Computed values

Crystal & Space group & Case & Theory & Result \\
\hline
Na$_2$Sr$_5$Ca$_4$Sn$_3$O$_4$ & Cmmm & - & r2SCAN+rVV10 & K$_0$ 51 GPa \\
Zn3CoSe4 & P-4m2 & - & r²SCAN & shear modulus 29 GPa; elastic modulus (E) 77 GPa \\
Sc$_7$WN$_9$ & R3 & - & LDA & shear modulus 154 GPa; elastic modulus (E) 372 GPa \\
NaLiAl$_3$SbTe$_4$ & Amm2 & - & r2SCAN+rVV10 & net magnetic moment μ 0.00 μB per atom \\
Li$_2$BeNb$_2$O$_5$ & R3m & - & r²SCAN & shear modulus 117 GPa; elastic modulus (E) 287 GPa \\
Mg$_2$Co$_2$SnGe & P4/nmm & - & r²SCAN & K$_0$ 77 GPa \\
Ra$_3$GaN$_3$ & P6$_3$/m & - & r²SCAN & volumetric mass density 7.42 g/cc; energy relative to competing phases -15 meV per atom; E$_{coh}$ per atom 3.61 eV per atom; electronic DOS g(E$_F$) 0.01 per eV per atom \\
Y$_5$Ta$_2$N$_5$ & I4/mmm & - & r²SCAN & volume per atom 15.5 Å³/atom \\
VBe$_2$C$_2$ & P-3m1 & - & r²SCAN & shear modulus 230 GPa; elastic modulus (E) 522 GPa \\
TlAg$_{47}$S$_{24}$ & Amm2 & - & r2SCANh & calculated bandgap energy 1.76 eV \\
YZr$_2$VO$_8$ & P2/c & - & r²SCAN & minimum surface energy among terminations of the (001) plane 0.82 J/m2 \\
MgGa$_2$SiP$_4$ & I-4 & (100) facet & r²SCAN & specific surface energy 1.11 J/m2 \\